{"compound": "Rb4IO5", "space_group": "I4", "method": "HSE06", "theoretical least direct gap [eV]": 1.88, "theoretical band gap with spin-orbit coupling [eV]": 1.73}